First-principles data

r2SCAN+U predicts that FeCr2O4 (Cmcm) has an effective mass of holes in the a direction of 3.0 m_e and a hole effective mass along b of 16 m_e.
r2SCAN+rVV10 predicts that C22H24CdCl2N8O2S2 (P-1) has a n(Cd 4d) per atom summed over filled states of 10, a centroid of the occupied Cd 4d PDOS (E_VBM = 0) of -6.46 eV, a n(C 2p) per atom summed over filled states of 2.8, a centroid of the occupied C 2p PDOS (E_VBM = 0) of -4.84 eV, a n(O 2p) per atom summed over filled states of 4.8 and a centroid of the occupied O 2p PDOS (E_VBM = 0) of -4.35 eV.
r²SCAN predicts that ScMnAu4 (P4/mmm) has an elastic constant C11 of 150 GPa, an elastic constant C12 of 120 GPa, an elastic constant C13 of 108 GPa, an elastic constant C33 of 199 GPa, an elastic constant C44 of 47.4 GPa and an elastic constant C66 of 85.1 GPa.
r²SCAN gives ScHfTi2As2 (#107) a Ti–Ti nearest-neighbor distance of 2.67 Å, a nearest-neighbour Ti–As distance of 2.71 Å, a nearest-neighbour Hf–As distance of 2.75 Å and a nearest-neighbour Sc–As distance of 2.76 Å.
r²SCAN gives SrEuCu2S2F2 (#99) a n(S 3p) per atom summed over filled states of 5.0, a centroid of the occupied S 3p PDOS (E_VBM = 0) of -5.33 eV, a n(F 2p) per atom summed over filled states of 5.6 and a centroid of the occupied F 2p PDOS (E_VBM = 0) of -7.46 eV.
r2SCAN+U+rVV10 predicts that Cs3CoBr5 (#140) has a μ_Co of 2.59 μB.
r2SCAN+U gives MgZnNiMnTi4O12 (#1) a pressure derivative of the band gap of -18.9 meV/GPa, a computed derivative of the band gap with respect to ln V of 3.46 eV, a computed volume deformation potential of the minimum direct band gap of 3.39 eV, a d ln M/d ln V of 0.06 and a bulk modulus of elasticity of 183 GPa.
r2SCAN+rVV10 gives TlSn2Cl6 (C2/m) a CIELAB lightness L* of 60, an a* value of 5, a color parameter b* of 39 and a chroma (C*ab) of 39.